Computed values

Si(110), with one H on each top Si atom, etch step (*Si)(*SiH)2SiH + HBr(g) → (*Si)(*SiH)2SiBr + H2(g) (HBr replacing H), 1.25 nm² cell by RPBE//r²SCAN+rVV10 (remark: not checked against measurements; includes a rearrangement after desorption) → desorption energy E_des of the volatile product -0.98 eV